Simulation summary

At the HSE06 level, Fe2Zr3Si3 [Cmcm] shows a N(E) within ~0.4 eV of E_F of 0.518 states/eV per atom.
According to PBEsol, Sc2Pt9Bi [P4/mmm] has a N(E) within ~0.4 eV of E_F of 0.505 states/eV per atom.
According to MS-PBEl, a neutral Mg interstitial in Zn4YMg [P6/mmm] (36-atom cell) has a N(E) within ~0.4 eV of E_F of 0.445 states/eV per atom.
According to EV93, a neutral C vacancy defect (next to 5 Ta and 1 Ti) in VTiTa3C5 [I4mm] (50-atom cell) has a N(E) within ~0.4 eV of E_F of 0.392 states/eV per atom.